When a nickel substitutional on niobium (Ni_Nb) in Nb2O5 [P-1] (1 in 8) is calculated with PBEsol+DMFT, the largest long-lived d-shell local moment in the paramagnetic state is 0.809 Bohr magnetons and the largest instantaneous d-electron local moment is 1.313 Bohr magnetons.
When Hf substituting for Ti (14-fold site) in Ti2Fe4AlGa [Pmma] (25% Hf) is calculated with PBEsol+DMFT (remark: doubtful: the result may owe much to the strain of another method's geometry), the largest long-lived d-shell local moment in the paramagnetic state is 0.742 Bohr magnetons and the largest instantaneous d-electron local moment is 1.900 Bohr magnetons.
We ran PBEsol+DMFT on a (11-20)-oriented surface of RuB [P-6m2] (5.7 Å film) and found that its largest long-lived d-shell local moment in the paramagnetic state is 0.201 Bohr magnetons, its largest instantaneous d-electron local moment is 1.508 Bohr magnetons and its quasiparticle mass enhancement 1/Z is 1.250.
When HfTi2ZrO [P4/mmm] is calculated with PBEsol+DMFT, the largest long-lived d-shell local moment in the paramagnetic state is 0.153 Bohr magnetons, the largest instantaneous d-electron local moment is 1.607 Bohr magnetons and the quasiparticle mass enhancement 1/Z is 1.141.